{"formula": "ordered ZnTe0.5Se0.5", "sg": "P-4m2, No. 115", "case": "temperature: 300, grain: 1", "xc": "Boltzmann equation in r²SCAN+rVV10", "r2SCAN BTE lattice thermal conductivity at 300 K, averaged over x, y and z [W m-1 K-1]": 13.11, "minimum principal component of κph(300 K) from the BTE at the r²SCAN level [W m-1 K-1]": 12.40, "max-to-min anisotropy ratio of the phonon thermal conductivity at 300 K from r²SCAN BTE calculations": 1.09, "average phonon linewidth-to-frequency ratio at 300 K from the Boltzmann transport equation with r2SCAN [%]": 1.12, "proportion of κL due to wave-like phonon tunnelling at 300 K (Boltzmann equation, r2SCAN) [%]": 0.44, "κl,avg at T = 300 K and grain size d = 1 nm from r²SCAN Boltzmann transport calculations [W m-1 K-1]": 0.475}